* silicon(IV) oxide [Cc], sheared by +3.6% between the [100] and [010] axes: DFT (PBEsol) total energy per atom referenced to zero strain 1.261 meV/atom, shear stress 0.816 GPa